Relaxed structures from a DFT study of CoCp2 adsorbed on α-cristobalite SiO2(101) with 4.9 single silanols per nm²

They can include metastable forms and reference structures, such as a clean host or a free molecule. Learned potentials proposed many of the starting structures, and made any amorphous part.

A slab (C10CoH26O64Si32, net moment 1 μB), relaxed in r2SCAN+rVV10 with the first 40 atoms held:
133
Lattice="12.8567 0 0 -2.0524 12.6918 0 0 0 29" pbc="T T F"
H 7.08 2.814 5
H 3.353 5.987 5
H -0.375 9.16 5
H 8.755 12.333 5
H 1.73 0.184 5.474
H 10.859 3.357 5.474
H 7.132 6.53 5.474
H 3.405 9.703 5.474
O 5.86 1.102 6.332
O 2.133 4.275 6.332
O 11.262 7.448 6.332
O 7.535 10.621 6.332
Si 6.589 2.542 6.355
Si 2.862 5.715 6.355
Si -0.866 8.888 6.355
Si 8.264 12.061 6.355
Si 2.254 0.294 6.843
O 9.267 0.518 6.773
Si 11.383 3.467 6.843
O 5.539 3.691 6.773
Si 7.656 6.64 6.843
O 1.812 6.864 6.773
Si 3.929 9.813 6.843
O 10.941 10.037 6.773
O 0 2.816 6.898
O 9.129 5.989 6.898
O 5.402 9.162 6.898
O 1.675 12.335 6.898
Si 5.232 0.017 7.345
O 2.383 1.84 7.29
Si 1.505 3.19 7.345
O 11.512 5.013 7.29
Si 10.634 6.363 7.345
O 7.785 8.186 7.29
Si 6.907 9.536 7.345
O 4.058 11.358 7.29
O 7.806 2.577 7.414
O 4.078 5.75 7.414
O 0.351 8.923 7.414
O 9.48 12.096 7.414
Si 5.374 4.893 7.847
Si 9.103 1.72 7.854
O 10.409 2.671 7.865
O 6.682 5.842 7.866
Si 1.653 8.066 7.852
O 2.954 9.022 7.863
Si 10.78 11.237 7.855
O -0.774 12.193 7.863
O 5.268 0.66 8.822
O 1.511 3.815 8.834
O 10.667 6.979 8.835
O 6.943 10.176 8.823
O 5.13 4.325 9.338
O 8.891 1.162 9.357
O 1.48 7.501 9.354
O 10.591 10.664 9.354
O 5.542 8.448 10.216
O 1.748 11.669 10.199
Si 4.591 0.389 10.253
O 0.073 2.162 10.285
Si 0.863 3.578 10.292
O 9.256 5.295 10.28
Si 10.029 6.719 10.29
Si 6.287 9.886 10.262
O 3.572 1.586 10.604
O -0.137 4.793 10.647
O 8.998 7.923 10.613
O 5.229 11.057 10.607
Si 9.368 1.328 10.896
Si 5.654 4.492 10.857
Si 1.969 7.715 10.884
Si 11.066 10.864 10.892
O 7.126 3.852 10.988
O 10.843 0.713 11.095
O 3.442 7.103 11.125
O -0.311 10.263 11.127
O 9.465 2.877 11.35
O 5.794 6.041 11.291
O 2.085 9.282 11.265
O -1.687 12.427 11.282
O 5.751 0.378 11.385
Si 12.376 1.108 11.392
O 2.041 3.573 11.401
Si 8.64 4.268 11.372
O 11.185 6.751 11.416
Si 4.994 7.441 11.369
O 7.444 9.918 11.391
Si 1.233 10.648 11.355
Si 5.01 12.19 11.742
O 8.337 0.488 11.823
Si 3.354 2.705 11.756
O 4.629 3.7 11.829
Si -0.325 5.928 11.798
O 0.926 6.947 11.839
Si 8.765 9.051 11.751
O 10.029 10.057 11.836
O 8.792 5.058 12.787
O 5.231 8.15 12.822
O 1.463 11.37 12.805
O 12.489 1.757 12.876
H 6.44 2.116 13.1
H 6.142 8.118 13.148
H 3.271 1.034 13.234
H 0.516 1.933 13.218
O 3.077 1.978 13.184
O 8.416 8.326 13.168
H 2.364 11.297 13.151
O 4.665 11.476 13.167
O -0.427 5.277 13.274
H 8.792 7.447 13.301
H 4.98 10.572 13.285
H 11.794 4.568 13.402
H 8.388 4.671 13.578
C 6.924 2.623 13.918
H 8.739 1.397 14.316
H 5.497 4.306 14.328
C 8.127 2.254 14.553
C 6.415 3.799 14.581
H 4.774 0.156 15.142
C 8.356 3.186 15.623
C 7.351 4.198 15.575
Co 6.544 2.247 15.919
C 5.174 0.657 16.009
H 3.77 2.387 16.266
H 9.187 3.155 16.311
H 7.248 5.028 16.255
H 4.948 12.177 16.471
C 4.648 1.858 16.606
C 6.339 0.303 16.706
C 6.545 1.289 17.736
C 5.45 2.194 17.727
H 7.372 1.302 18.43
H 5.314 3.04 18.381

A slab (C10CoH26O64Si32, net moment 1 μB), relaxed in r2SCAN+rVV10 with the first 40 atoms held:
133
Lattice="12.8567 0 0 -2.0524 12.6918 0 0 0 29" pbc="T T F"
H 7.08 2.814 5
H 3.353 5.987 5
H -0.375 9.16 5
H 8.755 12.333 5
H 1.73 0.184 5.474
H 10.859 3.357 5.474
H 7.132 6.53 5.474
H 3.405 9.703 5.474
O 5.86 1.102 6.332
O 2.133 4.275 6.332
O 11.262 7.448 6.332
O 7.535 10.621 6.332
Si 6.589 2.542 6.355
Si 2.862 5.715 6.355
Si -0.866 8.888 6.355
Si 8.264 12.061 6.355
Si 2.254 0.294 6.843
O 9.267 0.518 6.773
Si 11.383 3.467 6.843
O 5.539 3.691 6.773
Si 7.656 6.64 6.843
O 1.812 6.864 6.773
Si 3.929 9.813 6.843
O 10.941 10.037 6.773
O 0 2.816 6.898
O 9.129 5.989 6.898
O 5.402 9.162 6.898
O 1.675 12.335 6.898
Si 5.232 0.017 7.345
O 2.383 1.84 7.29
Si 1.505 3.19 7.345
O 11.512 5.013 7.29
Si 10.634 6.363 7.345
O 7.785 8.186 7.29
Si 6.907 9.536 7.345
O 4.058 11.358 7.29
O 7.806 2.577 7.414
O 4.078 5.75 7.414
O 0.351 8.923 7.414
O 9.48 12.096 7.414
Si 9.108 1.722 7.848
O 10.409 2.678 7.862
Si 5.377 4.891 7.852
O 6.679 5.848 7.863
Si 1.649 8.064 7.853
O 2.952 9.018 7.864
Si 10.78 11.238 7.852
O -0.775 12.193 7.864
O 5.25 0.644 8.831
O 1.526 3.835 8.822
O 10.676 7.013 8.816
O 6.896 10.16 8.839
O 8.937 1.16 9.35
O 5.189 4.298 9.343
O 1.441 7.486 9.346
O 10.582 10.667 9.352
O 0.083 2.159 10.233
O 9.168 5.367 10.197
Si 9.978 6.769 10.242
O 1.727 11.678 10.248
Si 4.573 0.399 10.272
Si 0.855 3.585 10.261
O 5.437 8.548 10.315
Si 6.245 9.951 10.303
O 3.558 1.615 10.597
O -0.174 4.782 10.595
O 8.969 7.985 10.555
O 5.276 11.189 10.665
Si 9.399 1.41 10.88
Si 5.658 4.523 10.877
Si 1.917 7.682 10.883
Si 11.057 10.864 10.888
O 7.135 3.922 11.134
O 3.38 7.051 11.109
O -0.33 10.255 11.131
O 10.86 0.783 11.163
O 9.54 2.978 11.239
O 5.772 6.093 11.223
O 2.043 9.246 11.263
O -1.692 12.429 11.279
O 5.713 0.412 11.414
Si 12.417 1.134 11.382
O 2.014 3.609 11.389
Si 8.674 4.335 11.351
O 11.121 6.766 11.386
Si 4.915 7.453 11.398
O 7.429 9.941 11.411
Si 1.218 10.627 11.381
Si 3.335 2.742 11.741
Si -0.411 5.907 11.74
Si 8.748 9.066 11.74
O 8.319 0.678 11.822
O 4.61 3.733 11.827
O 0.857 6.904 11.829
O 10.01 10.077 11.839
Si 5.029 12.329 11.8
O -0.19 1.827 12.838
O 8.903 5.05 12.802
O 1.425 11.302 12.848
O 5.058 8.032 12.903
H 8.271 11.841 13.029
H 9.809 5.007 13.142
O 8.46 8.289 13.141
H 0.724 1.792 13.159
O 2.967 2.031 13.161
O -0.77 5.182 13.155
H 8.677 7.349 13.176
H 5.95 8.181 13.235
H -0.378 4.319 13.322
H 2.285 11.175 13.267
O 4.754 11.704 13.264
H 3.406 1.2 13.376
H 5.514 11.475 13.824
H -1.448 11.739 13.897
C 7.96 11.976 14.053
H 10.379 1.474 14.368
H 7.329 9.921 14.672
C 10.029 0.533 14.764
C 7.4 10.974 14.899
C -1.726 11.596 14.93
H 10.644 9.412 15.007
C 10.754 10.352 15.524
Co 9.22 11.799 15.65
H 0.607 0.953 15.804
C -1.697 12.605 15.947
C 9.585 0.283 16.076
C 7.234 11.573 16.179
H 9.519 1.001 16.878
C 10.414 10.623 16.866
H 6.893 11.071 17.072
C 10.676 12.018 17.131
H 10.033 9.912 17.584
H 10.517 12.518 18.074
